Computed values

monoclinic Ca₂MgCu₂ [C2/c], (101) surface by r2SCAN meta-GGA → surface energy per unit area 0.73 J m-2
CuGaOS [P21/c], interstitial Cl by the study of a defect (r2SCAN, against HSE06's band edges) → ΔEf of the defect at midgap under optimal growth conditions for its formation 1.11 eV, energy to form the interstitial from its elemental reservoir at a mid-gap Fermi level -0.18 eV
hexagonal TiNbN₂ [P6₃/mmc], (101̄0) surface by r2SCAN meta-GGA → vacuum work function 3.44 eV
monoclinic Ca₈Mn₁₅CoSb₁₆ [Cm] by r2SCAN+rVV10 → ΔHf -0.59 eV per atom